Calculations on a tungsten interstitial defect in 2H-MoS2 in #194 with DD-RSH-CAM yield a nearest-neighbour W–S distance, charge state +3 of 2.45 Å, a nearest-neighbour W–S distance, charge state +2 of 2.43 Å, a nearest-neighbour W–S distance, charge state +1 of 2.42 Å, a nearest-neighbour W–S distance, charge state 0 of 2.25 Å, a nearest-neighbour W–S distance, charge state -1 of 2.21 Å and a nearest-neighbour W–S distance, charge state -2 of 2.21 Å.